First-principles data

- In2Ga3Sb5 (F222), Cd substituting for Ga (site 2 of 2), 1 in 9: MACE-MPA-0+D3(BJ) (machine-learned potential) ΔE_sub 0.40 eV
- SrMg₂H₆ (#162), Ca atom occupying a Mg lattice site, 1 in 6: AM05 (remark: doubtful: it includes the strain energy of another functional's geometry) ΔE_sub -0.47 eV
- BaCu2Sb2Se6 (P-1), Bi substituting for Se (next to 1 Cu and 2 Sb), 1 in 18: MACE-MPA-0 (machine-learned potential) ΔE_sub 0.73 eV
- AgIn (#191), Au atom occupying an Ag lattice site, 1 in 18: DFT (r2SCAN) ΔE_sub -0.40 eV
- lithium manganese dioxide (#70), Zn atom occupying a Li lattice site, 1 in 8: DFT (r2SCAN) ΔE_sub 2.39 eV
- Ba₂TaRuO₆ (#65), F atom occupying an O lattice site (next to 2 Ru), 1 in 18: SevenNet-0 (machine-learned potential) ΔE_sub -0.73 eV
- Sc₃MnS₆ (#146), La atom occupying a Sc lattice site (site 1 of 3), 1 in 9: SevenNet-0 (machine-learned potential) ΔE_sub -0.39 eV
- ordered PuAs₀.₇₅P₀.₂₅ (#221), Sb atom occupying a P lattice site, 1 in 4: DFT (r2SCAN) ΔE_sub 0.88 eV
- AlB2-type scandium diboride, Zn atom occupying a Sc lattice site, 1 in 8: PET-OMAD-S (machine-learned potential) ΔE_sub 3.65 eV
- 1T-SiTe2 (P-3m1), Pd substituting for Si, 1 in 9: rev-vdW-DF2 ΔE_sub -1.31 eV
- HfSn2SiO8 (I-4m2), Ga substituting for Si, 1 in 4: DFT (PBEsol) ΔE_sub 5.29 eV
- IrGe₄ (#152), Au atom occupying an Ir lattice site, 1 in 6: r2SCAN+rVV10 ΔE_sub 1.87 eV
- BaAu4In6 (P-6m2), Ag substituting for In (11-fold site), 1 in 18: DFT (PBEsol) (remark: doubtful) ΔE_sub 0.11 eV
- Pt₂NiGa (#123), Pd atom occupying a Pt lattice site, 1 in 16: MACE-MPA-0 (machine-learned potential) ΔE_sub 0.08 eV
- Ag₂Sn (#189), Pb atom occupying an Ag lattice site (13-fold site), 1 in 18: DFT (r2SCAN) (remark: doubtful: the cells may differ in a second way, such as a distortion that only some of them made, so their differences needn't come from the stated change) ΔE_sub 0.44 eV
- Hf2GeSb (R3m), Ga substituting for Sb, 1 in 13: r2SCAN+SOC (remark: doubtful: it includes the strain energy of another functional's geometry) ΔE_sub 1.62 eV
- ditellurium bromide (#62), Cl atom occupying a Br lattice site (site 2 of 2), 1 in 16: r2SCAN+rVV10 ΔE_sub -0.13 eV
- MoIr2Rh (Cmcm), Mn substituting for Rh, 1 in 8: hybrid DFT (HSE06) ΔE_sub 1.83 eV
- BaPt₃ (#12), La atom occupying a Ba lattice site (20-fold site), 1 in 9: DFT (PBEsol) ΔE_sub -1.22 eV
- ZrSSe (#186), Bi atom occupying a S lattice site, 1 in 8: rVV10 ΔE_sub 3.26 eV
- Cu3AsS4 (P-43m), Si substituting for S, 1 in 16: hybrid DFT (HSE06) ΔE_sub 2.57 eV
- CaMg₅Sc₄ (#123), Lu atom occupying a Sc lattice site (next to 8 Mg and 6 Sc), 1 in 16: OFR2 (remark: doubtful: it includes the strain energy of another functional's geometry) ΔE_sub 0.03 eV
- InGaAsSb (P-4m2), Sn substituting for As (next to 4 Ga), 1 in 8: hybrid DFT (HSE06) (remark: doubtful: it includes the strain energy of another functional's geometry) ΔE_sub 1.22 eV
- Pt8In2P (Cmmm), Ag substituting for In, 1 in 6: PET-MAD-S 1.6 (machine-learned potential) ΔE_sub 1.86 eV
- ScNbPd14 (P4/mmm), Li substituting for Pd (site 2 of 5), 1 in 28: DFT (PBEsol) ΔE_sub -1.08 eV
- tantalum disilicide (#153), Ag atom occupying a Ta lattice site, 1 in 9: optB86b-vdW (remark: doubtful: it includes the strain energy of another functional's geometry) ΔE_sub 3.71 eV
- GeS (Amm2), Sb substituting for Ge (4-fold site), 1 in 12: MACE-MPA-0 (machine-learned potential) (remark: doubtful: it includes the strain energy of another functional's geometry) ΔE_sub 0.23 eV
- MgZr₂Ir₃ (#123), Ni atom occupying an Ir lattice site (next to 6 Ir, 4 Mg and 4 Zr), 1 in 12: r2SCAN+rVV10 ΔE_sub 1.08 eV
- D022 vanadium trialuminide, Rh atom occupying an Al lattice site (site 2 of 2), 1 in 27: hybrid DFT (HSE06) ΔE_sub -0.16 eV
- Nb2AlC MAX phase (P63/mmc), Pt substituting for Al, 1 in 8: DFT (PBEsol) (remark: doubtful) ΔE_sub 0.17 eV
- NiAg₂Cu₅ (#47), Zn atom occupying a Cu lattice site (next to 2 Ag and 10 Cu), 1 in 20: hybrid DFT (HSE06) ΔE_sub -0.35 eV
- HgZn₂S₃ (#4), Ag atom occupying a Hg lattice site, 1 in 4: PET-OMAD-S+D3(BJ) (machine-learned potential) ΔE_sub 0.83 eV